Simulation summary

Mg2HfZrRh2Ga2 in Fmm2 was studied in r²SCAN+rVV10 (remark: doubtful: it includes the strain energy of another functional's geometry), where its energy per atom referenced to the P4̄m2-ordered phase with 100% unlike pairs equals 32.58 meV/atom.

Within r2SCAN, Ga₂CuIr₂FeTi₂ in I222 (remark: doubtful: it includes the strain energy of another functional's geometry) is found to have an energy per atom referenced to the P4̄m2-ordered phase with 100% unlike pairs of 31.28 meV/atom.